compound  case  functional  remark  indium-115 quadrupolar coupling C_Q [MHz]  EFG asymmetry parameter η
low-density amorphous InGaZnO$_4$ (4.75 g/cm³)  In atom (neighbours O at 2.06, 2.09, 2.09, 2.14 and 2.29 Å; nearest metal Ga at 2.94 Å; 2.35 Å from the defect) at an O vacancy (charge +2; the missing O was bonded to 3 In; nearest metals In at 2.3 Å, In at 2.5 Å, In at 2.7 Å, Ga at 3.2 Å and Ga at 3.6 Å)  LAK on r²SCAN geometries  such values missed their lab check, which had only other elements; a learned potential made the glass  171  0.81